Computed values

DFT-PBEsol gives bromine substituting for chlorine (Br_Cl) in cubic Cs2NaUCl6 (Fm-3m, No. 225) (sublattice concentration 1/18) a net spin magnetisation per cell of 9 μ_B and a maximum local spin moment of 2.619 μ_B. DFT-PBEsol gives the (110) surface plane of tetragonal Sc4Rh5In (P4/mmm, No. 123) (9.1 Å thin film) a work function φ of 4.19 eV. r2SCAN+D3(BJ) predicts that a neutral vacancy on the palladium sublattice (V_Pd) in orthorhombic Rb2PdSSe (Imm2, No. 44) (calculated in a cell of 35 atoms) has a maximum local spin moment of 0.324 μ_B. HSE06+D3 predicts that AlGeS3 (P-31m) has an atomic volume of 20.5 A^3/atom. DFT (LDA) predicts that silver substituting for ruthenium (Ag_Ru) (site 3 of 5) in hexagonal Ru3Rh (P-6m2, No. 187) (11.1% Ag-doped) has a mean density of states in a window of roughly ±0.4 eV centred on EF of 0.959 states/eV per atom. DFT-r2SCAN gives the (0001) surface of Pt2Ga2Al (P-3m1) (10.3 Å film) a work function φ of 4.42 eV. DFT-PBEsol gives triclinic CdPb2Sn3Te5S (P1, No. 1) a calculated Eg of 0.00 eV. DFT-HSE06 gives gold substituting for molybdenum (Au_Mo) in layered hexagonal MgMoN2 (sublattice concentration 1/8) (remark: doubtful: the moment doesn't fit the electron count, so bands are partly filled on this k-mesh) a calculated E_LUMO − E_HOMO of 0.000 eV, a net spin magnetisation per cell of 0.829 μ_B and a maximum local spin moment of 0.308 μ_B. DFT (LDA) predicts that rhombohedral FeCo2Ni (R3m, No. 160) has a mean density of states in a window of roughly ±0.4 eV centred on EF of 1.376 states/eV per atom, a spin polarisation of the electronic states near the Fermi level of -25.17 % and a maximum local spin moment of 2.050 μ_B. DFT-HSE06 gives a neutral vacancy on the niobium sublattice (V_Nb) in hexagonal NbCuSe2 (P6_3mc, No. 186) (32-atom supercell, elemental reference states) (remark: doubtful: it includes the strain energy of another functional's geometry) a ΔEf of 3.80 eV. DFT-r2SCAN gives Pb substituting for Ti (site 1 of 3) in HfTi3Cr3N7 (R3m) (16.7% Pb) a mean density of states in a window of roughly ±0.4 eV centred on EF of 0.256 states/eV per atom, a spin polarisation of the electronic states near the Fermi level of -27.99 %, a net spin magnetisation per cell of 12.79 μ_B and a maximum local spin moment of 2.753 μ_B. DFT-r2SCAN gives Rh substituting for Co (next to 4 Co and 8 Fe) in Fe4Co3Pd (I4/mmm) (1 in 12) an energy of substitution of -0.01 eV.